Simulation summary

r2SCAN gives an O atom (bonded to 1 In, 1 Ga and 1 Zn; 3.67 Å from the defect) at interstitial H (charge -1; as H on metal; nearest metals Ga at 1.5 Å, Ga at 3.6 Å, Ga at 3.6 Å and Zn at 3.9 Å) in low-density a-InGaZnO₄ (ρ = 4.75 g/cm³) (remark: not checked against measurements; a learned potential made the glass; usually not the lowest form at this charge; without the cell's charged background, about 0.2 eV higher per unit of positive charge; with the core hole its sign may differ) an initial-state O 1s core-level binding energy shift relative to the O average in the defect-free film of -0.32 eV and an initial-state O 1s core-level shift (CLS) from the same atom's binding energy in the pristine structure of -0.03 eV.